Simulation summary

crystal & case & method & remark & Ru 3d5/2 XPS peak position on a Fermi-referenced binding-energy scale calibrated with one measured line [eV] & Ru 3d5/2 binding energy shift relative to the substrate peak [eV] \\
\hline
bare Ru(0001) & surface Ru atom (bonded to 9 Ru, and to F of the adsorbate; level with the adsorbate-free surface's top heavy atom; one of 2 alike) beside intact adsorbed hexafluorobutadiene, coverage 0.99 per nm² & PBEsol ΔSCF on r2SCAN+rVV10 geometries & its lab check passed, but had no case like this & 279.71 & -0.28 \\